Simulation summary

Compound, Space group, System, Functional, Remark, Result
rhombohedral Os4GeSn3, R3, -, DFT (PBE), -, volume 17.5 Å³/atom
tetragonal RuRh2Co2, I4/mmm, -, PET-OMat-S (machine-learned potential), -, energy of formation 0.05 eV/atom
monoclinic Ge3Si, C2/m, "neutral antisite Si on the Ge sublattice (Si_Ge) (site 2 of 2), +0.8% equibiaxial strain in (100) ∥ cubic {111}, supercell size: 32 atoms, μ at the Si-rich limit", vdW-DF-cx, doubtful: it includes the strain energy of another functional's geometry, defect formation energy 0.05 eV
rhombohedral Al2AsSb, R3m, "neutral vacant As site (Va_As), supercell size: 28 atoms", DFT (PBEsol), -, mean outward shift of the defect site's first shell of neighbours -0.370 Å; largest shift of a host atom 1.153 Å